When cooperite (PtS) ((001) in-plane biaxial strain of +1.5%) is calculated with DFT (LDA) (remark: without LO-TO splitting), the highest-frequency Γ mode without LO–TO splitting is 491 cm-1. When Cd1 Cs1 K1 Pb1 (space group #40) is calculated with PET-OMat-S (machine-learned potential), the E_f is -0.18 eV/atom. When Ag3 Pt2 Y3 (space group #189) is calculated with BEEF-vdW, the calculated E_gap is 0.00 eV. We ran r²SCAN+rVV10 on Ge1 Mo1 Ru1 (space group #187) and found that its volume per atom is 14.5 Å3/atom. When CsRbMgCrH6 (space group P3m1) (spins ferromagnetic) is calculated with r²SCAN+rVV10, the volume per atom is 16.4 Å3/atom. When Ti2V3Cu (space group R-3m) is calculated with DFT (LDA), the volume per atom is 13.6 Å3/atom. We ran DFT-PBEsol on La1 Ni7 O12 (space group #204) and found that its magnetic moment is 0.20 μB per atom. We ran r²SCAN+D3(BJ) on C14H8S2 (space group #14) (at 8 gigapascals) and found that its me* is 1.11 m_0. When Sm3InO (space group Pm-3m) is calculated with DFT-PBEsol, the E_f is -1.49 eV/atom. We ran DFT-HSE06 on Cu2 Hf2 In2 S1 Se5 (space group #6) (+1.5% [100] uniaxial strain) and found that its calculated E_gap is 0.95 eV. When In7 P4 Sb3 (space group #160) is calculated with DFT-PBEsol, the volume per atom is 29.2 Å3/atom. When Al1 In1 Ti2 (space group #123) ((100) in-plane biaxial strain of -1.6%) is calculated with DFT-PBEsol, the volume per atom is 16.7 Å3/atom.